DFT results

When CaSc2TiO6 (space group Imm2, #44) is calculated with DFT (PBEsol), the volume is 12.0 Å³ per atom.

We ran DFT (PBE) on PdNiGe2 (space group P21/m, #11) (+1.5% biaxial strain in the (010) plane) and found that its lattice constant a is 5.695 Å, its lattice constant b is 3.466 Å, its lattice constant c is 6.195 Å, its density is 8.431 g/cm³, its mean distance to the nearest neighbour is 2.427 Å and its shortest distance from Pd to its first shell of neighbours is 2.531 Å.

Experiment gives YAlO3 (orthorhombic, Pnma) a density of 5.35 g/cm³ (single crystal, undoped). When yttrium orthoaluminate (YAlO3) (space group R-3c, #167) is calculated with DFT (r2SCAN), the density is 5.396 g/cm³, the mean distance to the nearest neighbour is 1.959 Å, the lattice constant a is 5.259 Å, the lattice constant c is 12.63 Å and the shortest distance from Al to another atom is 1.887 Å.

We ran DFT (r2SCAN) on Ge4S2SeTe (space group Pm, #6) (Pm order with 44% unlike pairs) (remark: doubtful: it includes the strain energy of another functional's geometry) and found that its energy relative to the Pm order with 22% unlike pairs is 14.05 meV/atom.

When cadmium metavanadate (CdV2O6) (space group C2/m, #12) is calculated with DFT (PBE) (remark: doubtful), the electron effective mass is 3.97 electron masses.

When Ir2PtNiSi4 (space group Pm, #6) (-3% biaxial strain in the (100) plane) is calculated with DFT (PBEsol), the density of states within about 0.2 eV of the Fermi level is 0.267 states/eV per atom, the energy relative to the unstrained cell is 30.37 meV/atom and the mean in-plane stress, positive in tension is -11.65 GPa.

We ran DFT (PBE) on TaWMo2P4 (space group Cm, #8) (-2% biaxial strain in the (100) plane) and found that its longest distance from Mo to its first shell of neighbours is 2.515 Å and its strain normal to the (100) plane is 1.111 %.

We ran MACE-MPA-0 (machine-learned potential) on ordered In0.25Al0.75N (space group P3m1, #156) (-1% biaxial strain in the (0001) plane) and found that its energy relative to the unstrained cell is 2.816 meV/atom and its mean in-plane stress, positive in tension is -3.833 GPa.